r2SCAN+U and HSE06 run on InCrO3 [No. 148] finished: strongest IR peak position = 466 cm-1, integrated intensity of the strongest infrared absorption band = 1996 km/mol, total IR intensity = 3720 km/mol, largest ω_LO among the polar modes = 688 cm-1
DFT-r2SCAN run on TaRuAs [No. 216] finished: strongest IR peak position = 244 cm-1, integrated intensity of the strongest infrared absorption band = 1780 km/mol, total IR intensity = 1925 km/mol, largest ω_LO among the polar modes = 305 cm-1